r2SCAN, harmonic gives CuRu5V3Ge [R-3m] a root-mean-square displacement of Ge along one axis at 298 K by r2SCAN of 0.062 Å.